Within GGA-PBEsol, NbTiZrN$_3$ (Imm2) (-2.4% biaxial strain parallel to (001)) is found to have a V/N of 10.3 Å³ per atom.